{"formula": "gaseous C6F5⁺", "case": "singlet, cation of: pentafluorophenyl radical", "xc": "ωB97X-D3(BJ)", "remark": "a ground state's spin is unsure", "least positive Hirshfeld charge on one C atom [e]": 0.05, "most positive Hirshfeld charge on one C atom [e]": 0.17, "least positive Hirshfeld charge on one F atom [e]": 0.01, "most positive Hirshfeld charge on one F atom [e]": 0.05}